* trigonal In<sub>7</sub>GaSe<sub>5</sub>S<sub>3</sub> [P3m1]: r2SCAN+D3(BJ) hole effective mass (harmonic mean over directions) 0.297 m₀
* tetragonal Na<sub>2</sub>Zn<sub>7</sub>Al [P-4m2]: SevenNet-0 (machine-learned potential) E<sub>form</sub> -0.01 eV atom⁻¹
* trigonal RbAlSe<sub>2</sub>O<sub>8</sub> [P-3m1], P = 16 GPa: PBEsol average electron effective mass 0.53 m₀
* orthorhombic Na<sub>3</sub>PTe<sub>4</sub> [Pmn2<sub>1</sub>]: r2SCAN calculated bandgap 1.01 eV